Simulation summary

CaN<sub>6</sub> (space group Fddd), (100) biaxial strain, ε = -3.6%
functional: B3PW91
calculated E<sub>g</sub>: 4.93 eV

C10H8I2N2Pt (space group C2/c), at 0.5 GPa
functional: HSE06+D3
calculated E<sub>g</sub>: 2.52 eV

Cu<sub>2</sub>PtSc (space group P4/mmm)
functional: AM05
calculated E<sub>g</sub>: 0.00 eV

CoPtGeSi (space group Pmc21), +1.8% shear strain between [001] and [100]
functional: HSE
calculated E<sub>g</sub>: 0.00 eV

Ni5LiP (space group P4/mmm), +3% uniaxial strain along [110]
functional: HSE
calculated E<sub>g</sub>: 0.00 eV

AlGa<sub>4</sub>P<sub>5</sub> (space group I-4m2), under 1.5 GPa
functional: DD-r2SCANH
calculated E<sub>g</sub>: 2.30 eV

lithium disulfide (space group P6<sub>3</sub>/mmc), (0001) biaxial strain, ε<sub>∥</sub> = +4.5%, ε<sub>⊥</sub> = 0
functional: HSE
calculated E<sub>g</sub>: 2.49 eV

Ru7Rh2Ni (space group P3m1), -3% biaxial strain in the (0001) plane
functional: HISS
calculated E<sub>g</sub>: 0.00 eV